{"formula": "Cs2BiSbTe4", "sg": "Pm", "case": "1/1 superlattice", "xc": "PET-OMat-S (machine-learned potential)", "enthalpy of formation [eV/atom]": -0.58}
{"formula": "Y2Hf4C3N3", "sg": "P2/c", "case": "2 + 2 superlattice", "xc": "DFT-r2SCAN", "mean N–neighbor distance (6 nearest neighbors) [angstrom]": 2.359, "mean C–neighbor distance (6 nearest neighbors) [angstrom]": 2.348}
{"formula": "Co4Rh", "sg": "I4/m", "xc": "DFT-r2SCAN", "net spin moment [μB per atom]": 1.71}
{"formula": "SrNiAu2", "sg": "R3m", "xc": "DFT-r2SCAN", "enthalpy of formation [eV/atom]": -0.38}
{"formula": "SrMg2SnGe", "sg": "I4mm", "case": "1/1 superlattice", "xc": "vdW-DF-cx", "calculated bandgap [eV]": 0.00}
{"formula": "Ti2Mn", "sg": "I4/mmm", "xc": "DFT-PBEsol", "density of electronic states g(E) within roughly 0.4 eV on either side of the Fermi level [states/eV per atom]": 1.373}
{"formula": "Pd2CuNiIn4Bi2", "sg": "P3m1", "case": "2/2 superlattice", "xc": "MS2", "calculated bandgap [eV]": 0.00}
{"formula": "AlSb", "sg": "P42/mnm", "xc": "DFT (LDA)", "strong optical absorption onset E_onset at 10 μm⁻¹ [eV]": 2.031, "589 nm reflectivity [%]": 42.17, "optical constant n at 589 nm": 4.628, "589 nm extinction coefficient": 0.584, "optical constant n at 193 nm": 0.644, "193 nm extinction coefficient": 2.171, "experimental value": "AlSb (F-43m): refractive index 3.2 (optical region)"}
{"formula": "ordered Mo3Mg0.5Cd0.5", "sg": "Pm-3", "case": "1/1 superlattice", "xc": "DFT-HSE06", "mean atomic volume [Å³ per atom]": 15.8}
{"formula": "CsNiS2", "sg": "R-3m", "xc": "SOGGA", "remark": "doubtful: it includes the strain energy of another functional's geometry", "enthalpy of formation [eV/atom]": -0.46}
{"formula": "TiPtSi2", "sg": "Cmcm", "xc": "vdW-DF2", "density of electronic states g(E) within roughly 0.4 eV on either side of the Fermi level [states/eV per atom]": 0.364}
{"formula": "LaPd2SbP", "sg": "P4/nmm", "xc": "DFT-PBEsol", "density of electronic states g(E) within roughly 0.4 eV on either side of the Fermi level [states/eV per atom]": 0.377}
{"formula": "IrNi3", "sg": "Imm2", "xc": "DFT-HSE06", "remark": "doubtful: it includes the strain energy of another functional's geometry", "enthalpy of formation [eV/atom]": 0.00}
{"formula": "BaMg2Co", "sg": "Cmcm", "xc": "DFT-PBEsol", "density of electronic states g(E) within roughly 0.4 eV on either side of the Fermi level [states/eV per atom]": 1.002, "spin polarisation near the Fermi level [%]": -21.46, "largest on-site spin moment [Bohr magnetons]": 0.397}
{"formula": "PdPt2NiSiGe", "sg": "P3m1", "case": "4/4 superlattice", "xc": "MACE-MPA-0 (machine-learned potential)", "mean atomic volume [Å³ per atom]": 14.9}
{"formula": "GeInBiSe", "sg": "P3m1", "xc": "TM", "remark": "doubtful", "average electron effective mass [m₀]": 0.37}